Calculated properties

Within B2GP-PLYP-D3(BJ)//ωB97X-D3(BJ), the gas-phase dissociation GeH(vinyl) → Ge(vinyl) + H (remark: not checked against measurements) is found to have a ΔE$_{diss}$(0 K) of 2.87 eV. A Zn atom (bonded to 4 O at 1.94 to 2.07 Å) in amorphous In-Zn oxide (In:Zn = 1:2) (defect-free, quenched sample 1) was studied in HSE06 on r²SCAN geometries (remark: such values missed their lab check; a learned potential made the glass), where its C_Q (e²qQ/h) of ⁶⁷Zn equals 20.5 MHz. an isolated Mo adatom on Ir(111) under 3% biaxial tensile strain was studied in r²SCAN+rVV10 (remark: not checked against measurements; the program warned about an electronic state), where its adatom migration barrier for hopping in the most favourable direction equals 0.631 eV. The etch reaction HfF4(s) + 3 HCl(g) → HfFCl3(g) + 3 HF(g) of bulk HfF$_{4}$ crystal in C2/c was studied in HSE06-D3(BJ)//r²SCAN+rVV10 (remark: only r2SCAN+rVV10 has a lab check's verdict), where its overall reaction energy, normalised to the number of atoms removed equals 2.75 eV.